## MgRhSn (P-62m, #189), 119Sn Mössbauer effect
r2SCAN meta-GGA results
isomeric shift of Sn referred to CaSnO3 or SnO2: 1.78 mm/s
nuclear quadrupole splitting of Sn: -1.12 mm/s
Sn-site Vzz: 13.1 ×10²¹ V/m²
asymmetry parameter η of the Sn EFG tensor: 0.40

## TiCo4In (F-43m, #216)
r2SCAN meta-GGA results
minimum Co–Co interatomic distance: 2.39 Å
Ti–Co nearest-neighbor distance: 2.82 Å
Co–In nearest-neighbor distance: 2.83 Å

## Ti6NbMn2 (C2/m, #12)
r2SCAN meta-GGA results
net magnetic moment μ: 0.00 Bohr magnetons per atom

## RbKLiAlF6 (R-3m, #166)
r2SCAN meta-GGA results
Rb 4p electron count per atom (filled states): 5.9
VBM-referenced center of mass of the occupied Rb 4p partial DOS: -6.43 eV
K 3p electron count per atom (filled states): 6.0
VBM-referenced center of mass of the occupied K 3p partial DOS: -9.32 eV
Al 3p electron count per atom (filled states): 0.5
VBM-referenced center of mass of the occupied Al 3p partial DOS: -2.76 eV

## La2AgInTe5 (Cmc21, #36)
r2SCAN+rVV10 shifted to the HSE06 gap results
refractive index along the a axis at 589 nm: 4.18
refractive index for 589 nm light polarised parallel to the b-axis: 4.22
real part of the refractive index for E ∥ c at 589 nm: 4.01

## FeSiF6 (P-1, #2)
r2SCAN+U results
logarithmic volume derivative of the magnetic moment: 0.00
bulk modulus B: 29.7 GPa

## AuPuBr4 (C2/c)
r2SCAN+rVV10 shifted to the HSE06 gap results
absorption threshold for vertical transitions at α = 1 μm⁻¹: 3.27 eV
theoretical absorption onset relative to the band gap: 0.17 eV
absorption threshold for vertical transitions at α = 10 μm⁻¹: 4.96 eV
direct absorption coefficient at 589 nm: 0.00 per μm
maximum theoretical PV efficiency for a 0.5-micrometer-thick absorber (direct absorption only): 2.1 %

## Ba4Ga4Al (P42/n, #86)
r2SCAN meta-GGA results
average Bader volume of Ba: 37.0 Å³
average Bader volume of Ga: 35.1 Å³
average Bader volume of Al: 18.6 Å³

## La2RhAl3 (P63/mmc, #194)
r2SCAN meta-GGA results
Im ε_inter at ħω = 3 eV: 15
Im ε_inter at ħω = 5 eV: 7.2

## magnesium fluoride (I41/amd, #141)
r2SCAN meta-GGA results
bulk modulus K: 80 GPa
lab value: MgF2 (rutile, P42/mnm): bulk modulus = 101.5 GPa (single crystal, 293 K, adiabatic, Hill average from single-crystal constants, ultrasonic pulse)

## Ca3Pd4Si4 (I-43m, #217)
r2SCAN meta-GGA results
Ca-3d N(EF) per eV per Ca atom: 0.37
Pd-4d N(EF) per eV per Pd atom: 0.27
Si-3p N(EF) per eV per Si atom: 0.54

## Tl4NpO5 (I4/m, #87)
r2SCAN+U results
abs(m_spin) on Np (SOC): 0.96 μ_B